monoclinic CuAlAs2P2 (space group No. 5) | rVV10 | calculated minimum direct band gap: 1.224 eV